First-principles data

Calculations on fluorite-type SrCl2 [Fm-3m] with optB88-vdW yield a B0 of 39 GPa. Experiment gives SrCl2 (Fm-3m) a bulk modulus of 34.3 GPa.